At the DFT (r2SCAN) level, monoclinic TiHfY2O7 (C2/m, #12) (C2/m order with 100% unlike pairs) (remark: doubtful: it includes the strain energy of another functional's geometry) shows an energy per atom referenced to the Cm atomic arrangement of 0.122 meV atom⁻¹.
At the SevenNet-l3i5 (machine-learned potential) level, Sn5Ge3O8 (P4mm) (P4mm order with 17% unlike pairs) (remark: doubtful: it includes the strain energy of another functional's geometry) shows an energy per atom referenced to the Cm atomic arrangement of 2.573 meV atom⁻¹.